DFT results

crystal & symmetry & case & lab value & method & result \\
\hline
PNO$_4$ & P2$_1$/c & gap: G0W0 & - & G0W0 from r2SCAN & calculated G0W0 direct quasiparticle gap 5.14 eV \\
anti-Ruddlesden–Popper Ba$_4$As$_2$O & I4/mmm & - & - & r2SCAN+rVV10, averaged at 300 K & avg. m$_h$* 0.45 m₀ \\
2H-molybdenum(IV) selenide & P6$_3$/mmc & - & smallest direct gap 1.69 eV (2H, single crystal, 77 K, A exciton series limit, E perpendicular to c, exciton absorption series) & HSE06 & calculated smallest valence-to-conduction band separation at the same k-point 1.88 eV \\
chalcopyrite-type zinc silicon diphosphide & - & - & electron mass 0.11 m_e, hole mass 0.4 m_e (300 K, Hall effect) & r2SCAN & DOS effective mass of electrons m$_{de}$ 0.51 m₀; minimum directional electron effective mass 0.29 m₀; electron effective mass in the heaviest direction 0.76 m₀; interband spacing to the next-higher band at the electron band edge 0.61 eV; hole DOS mass 0.52 m₀; lowest hole effective mass in any crystal direction 0.42 m₀ \\